Calculated properties

* TbWB$_4$ (Pbam), 600 K: r²SCAN phonon thermal conductivity (κ$_{ph}$) 15 W/(m K), isotopically pure κ$_{ph}$ 16 W/(m K), κ$_{lat}$ (grain size 100 nm) 8.3 W/(m K), lattice component of thermal diffusivity 4.5 mm²/s, isochoric heat capacity Cv 3.44 MJ/(m³ K), heat-capacity-weighted phonon–phonon linewidth in per cent of frequency 0.95
* InSe$_3$ (P1): HSE06 + spin-orbit coupling 900 K intrinsic carrier concentration 3.2e+16 cm^-3
* BaPt(PO$_4$)$_2$ (C2/m), holes: HSE06 + spin-orbit coupling thermoelectric power at room temperature and a carrier density of 1e+18 cm⁻³ 679 μV K⁻¹, thermoelectric power at room temperature and a carrier density of 1e+19 cm⁻³ 480 μV K⁻¹, thermoelectric power at room temperature and a carrier density of 1e+20 cm⁻³ 282 μV K⁻¹, thermoelectric power at room temperature and a carrier density of 1e+21 cm⁻³ 92 μV K⁻¹
* SrLaCuTe$_2$S (Cmcm), holes: HSE06 + spin-orbit coupling peak τ-scaled power factor σS²/τ at room temperature under the constraint abs(S) ≥ 100 μV K⁻¹ 4.0 ×10¹⁰ W/(m K² s)
* EuSn (Cmcm): r²SCAN europium phonon band centre 77 cm-1, tin phonon band centre 101 cm-1
* YAuGeS$_3$ (Pnma): r²SCAN formation energy -1.04 eV atom⁻¹
* pyrite-type PtP$_2$: r2SCAN + spin-orbit coupling undoped thermopower S at 600 K with relaxation time inversely proportional to the DOS 318 μV K⁻¹, undoped thermopower S at 900 K with relaxation time inversely proportional to the DOS 469 μV K⁻¹
* AgFeV$_2$O$_7$ (P$\bar{1}$), 300 K: r2SCAN+U phononic part of the thermal conductivity for heat flow along the crystallographic a axis 1.7 W/(m K), κ$_L$,b 1.7 W/(m K), c-axis phonon thermal conductivity k$_{ph}$ 1.6 W/(m K)
* spinel Tm$_2$CdS$_4$: r²SCAN mean Tm on-site force constant 146 N/m, mean Cd on-site force constant 82 N/m, mean S on-site force constant 116 N/m
* Mg$_2$ZnCrN$_4$ (I$\bar{4}$2m): HSE06 high-frequency dielectric constant 5.87, refraction index 2.42, refractive index anisotropy (Δn) 0.258, below-gap reflectance 0.173, electronic polarizability 13.8 Å³ per formula unit
* CsHg$_2$Br$_5$ (P2$_1$/m): r2SCAN+rVV10 rms vibrational amplitude of cesium along a single axis at T = 0 K 0.056 Å, rms vibrational amplitude of mercury along a single axis at T = 0 K 0.051 Å, rms vibrational amplitude of bromine along a single axis at T = 0 K 0.058 Å
* KTaB$_2$O$_6$ (Pmn2$_1$): r²SCAN (remark: has imaginary modes) static dielectric constant ε$_0$ 11.6
* Ca3Sn2O7 (Cmcm), holes: r2SCAN + spin-orbit coupling thermoelectric power at room temperature and a carrier density of 1e+18 cm⁻³ 651 μV K⁻¹, thermoelectric power at room temperature and a carrier density of 1e+19 cm⁻³ 453 μV K⁻¹, thermoelectric power at room temperature and a carrier density of 1e+20 cm⁻³ 259 μV K⁻¹, thermoelectric power at room temperature and a carrier density of 1e+21 cm⁻³ 96 μV K⁻¹
* La$_3$AuSnS$_7$ (P6$_3$): r²SCAN (remark: signs depend on the cell's orientation) r33 (ionic) 1.07 pm/V, r51 (ionic) 0.05 pm/V, r41 (ionic) -0.21 pm/V, r13 (ionic) -0.74 pm/V
* LaPN$_2$ (C2/c): HSE06 high-frequency dielectric constant 5.33, refraction index 2.31, refractive index anisotropy (Δn) 0.446, below-gap reflectance 0.156, electronic polarizability 9.88 Å³ per formula unit
* Pb$_2$O$_3$ (P2$_1$/c), 300 K: r²SCAN frequency below which phonons contribute 50% of κ$_L$ in 100 nm grains 43 cm-1, frequency below which phonons contribute 90% of κ$_L$ in 100 nm grains 286 cm-1
* Ta$_2$Mo$_2$O$_{11}$ (R$\bar{3}$m), holes: r2SCAN + spin-orbit coupling highest power factor normalised by the relaxation time at room temperature 29 ×10¹⁰ W/(m K² s), highest power factor normalised by the relaxation time at 600 K 35 ×10¹⁰ W/(m K² s), highest power factor normalised by the relaxation time at 900 K 35 ×10¹⁰ W/(m K² s)
* Ag$_2$HgSnSe$_3$S (Cm): r2SCAN+rVV10 atomic volume 26.6 A^3/atom
* CdIn2SiAs4 (I-42m): r2SCAN+rVV10 (remark: without LO-TO splitting) highest Γ-point phonon frequency 377 cm-1
* InSiTe$_3$ (C2/m): HSE06 high-frequency dielectric constant 9.66, refraction index 3.11, refractive index anisotropy (Δn) 0.704, below-gap reflectance 0.263, electronic polarizability 28.1 Å³ per formula unit
* Pt$_2$AuS$_4$ (P2/m): r²SCAN rms vibrational amplitude of platinum along a single axis at T = 0 K 0.028 Å, rms vibrational amplitude of gold along a single axis at T = 0 K 0.043 Å, rms vibrational amplitude of sulfur along a single axis at T = 0 K 0.045 Å
* Pb$_5$S$_2$I$_6$ (C2/m): r2SCAN and r2SCAN+rVV10 maximum polar-mode LO frequency ω$_{LO}$ 287 cm-1
* PbTa$_4$O$_{11}$ (R32): r²SCAN rms vibrational amplitude of lead along a single axis at T = 298 K 0.104 Å, rms vibrational amplitude of tantalum along a single axis at T = 298 K 0.067 Å, rms vibrational amplitude of oxygen along a single axis at T = 298 K 0.084 Å
* 18H-SiC: r²SCAN maximum longitudinal piezoelectric modulus e 0.09 C/m2, maximum longitudinal piezoelectric strain coefficient 0.2 pC/N, largest shear piezoelectric modulus d 0.2 pC/N, hydrostatic charge coefficient d$_h$ (absolute value) 0.1 pC/N, maximum g$_{33}$ over all directions 1.9 mV m/N, highest thickness coupling coefficient k_t² 0.0 %